DFT results

Calculations on removal of the (CH3)3CN ligand from adsorbed Mo((CH3)3CN) on Mo(321) to form Mo* + (CH3)3CN* with harmonic transition-state theory on optB88-vdW//rev-vdW-DF2 (remark: the same calculation in rev-vdW-DF2 missed its lab check on barriers) yield a decadic logarithm of the forward rate coefficient in s⁻¹ at 200 °C of 6.2, a decadic logarithm of the forward rate coefficient in s⁻¹ at 300 °C of 7.3, a decadic logarithm of the forward rate coefficient in s⁻¹ at 400 °C of 8.2 and a log10 of the reverse rate constant in s⁻¹ at 300 °C, per site at unit coverages of 8.0.
Calculations on the reaction Ru(PhEt)(chd)* → Ru(cyclo[CH2CHCHCHCHCH])(PhEt)* + H* on Ru(0001) precovered with 7.5 O per nm² (1.59 nm² cell, PhEt: ethylbenzene, chd: 1,3-cyclohexadiene) with harmonic transition-state theory on r²SCAN+rVV10//rev-vdW-DF2 (remark: the same calculation in rev-vdW-DF2 missed its lab check on clean surfaces' barriers; may be too fast, as any rise to the separated fragments isn't counted) yield a decadic logarithm of the forward rate coefficient in s⁻¹ at 200 °C of 7.8, a decadic logarithm of the forward rate coefficient in s⁻¹ at 300 °C of 8.8 and a decadic logarithm of the forward rate coefficient in s⁻¹ at 400 °C of 9.5.